Q: What does DFT (r2SCAN) give for Ca<sub>4</sub>YO<sub>4</sub>N (I4/m)?
A: The net magnetic moment is 0.00 μB per atom.